DFT results

gas-phase reaction [InMeCl2]2 → 2 InMeCl2 by ωB97M-V//PBE0-D3(BJ) => enthalpy of dissociation at 298 K 131.8 kJ mol⁻¹, ΔG_rxn at 298 K and 1 bar 82 kJ mol⁻¹, ΔG_rxn at 500 K and 1 bar 45 kJ mol⁻¹, ΔG_rxn at 700 K and 1 bar 9 kJ mol⁻¹
gaseous SCl3, name: sulfur trichloride by binary-encounter-Bethe (BEB) theory on Hartree-Fock orbitals with an ωB97M-V threshold (remark: not checked against measurements) => electron energy at the ionization cross section maximum 70 eV
atomic N adsorbed on Si(111), with one H on each top Si atom, coverage 0.87 per nm² by r2SCAN+rVV10 (remark: at best metastable, as a reacted form is lower in r2SCAN+rVV10; a bond of the surface opens) => adsorption-induced change in vacuum level, ΔE_vac -0.03 eV, absolute net spin population of the adsorbate from Hirshfeld analysis 0.03 Bohr magnetons
CHCHCH(ads) → C2H2(ads) + CH(ads) on Si-terminated t-MoSi2(112) by rev-vdW-DF2 (remark: the surface itself rearranges) => carbon–carbon distance in the transition structure (bond being broken) 1.83 angstrom, ν‡ (magnitude of the imaginary frequency, fixed slab) 364 cm-1, transition-state net Bader charge of the adsorbate -2.30 e, zero-point energy correction to the forward activation energy -0.07 eV
W segregated at the fcc Ir Σ5 (210)[001] symmetric tilt GB, substituting for Ir, 6.05 solute atoms per nm² by LAK + Landauer transport (remark: the same calculation in r2SCAN missed its lab check on pure metals' clean boundaries; may not be converged) => added area-specific resistance vs. the undoped boundary 0.652 fΩ m², specific resistance 1.14 fΩ m², mean probability of electron backscattering at the interface 69.7 %, Landauer conductance per unit area 0.6130 ×10¹⁵ S/m²
NMe3 adsorbed on bare TiN(100), coverage 0.86 per nm², intact by r2SCAN+rVV10 (remark: this method missed its lab check) => binding energy to the surface (negative if bound) -1.12 eV
non-crystalline Al2O3 with 7.2 surface OH groups per square nanometer, reaction [C2H5S]* + MoO2Cl2 → Cl* + [C2H5S]MoO2Cl at a full inhibitor layer of ethanethiol (bound by EtSH + OH* → C2H5S* + H2O; 4.5 per nm²), less one molecule per cell,, 1.11 nm² cell, gas at 10 Pa by transition-state theory on optB88-vdW//r2SCAN+rVV10 (remark: not checked against measurements; one patch of a glass that a learned potential made; the slab has a lower form; with estimated vibrations) => base-10 logarithm of the unimolecular rate constant from the adsorbed state in s⁻¹ at 400 °C 7.7
amorphous mixed oxide of indium, gallium and zinc in the atomic proportions 1:2:1, O atom (bonded to 1 In, 1 Ga and 1 Zn; 2.98 Å from the defect) at an O vacancy (charge 0; the missing O was bonded to 1 In, 2 Ga and 1 Zn; nearest metals Ga at 1.6 Å, In at 1.7 Å, Ga at 2.1 Å, Zn at 2.5 Å and Zn at 3.6 Å) by LAK on r2SCAN geometries (remark: such values missed their lab check; a learned potential made the glass) => ¹⁷O quadrupole coupling constant (C_Q) 4.76 MHz